First-principles data

Pd4Se2Te5S in P1 by MS-PBEl (remark: doubtful: it includes the strain energy of another functional's geometry) → mixing energy relative to Pd2SeS3 and Pd2SeTe3 in the P21 structure 30.24 meV/atom
Pd2SeTeS2 in P1 by rVV10 (remark: doubtful: the cell and its end members may not have kept one structure) → mixing energy relative to Pd2SeS3 and Pd2SeTe3 in the P21 structure 30.02 meV/atom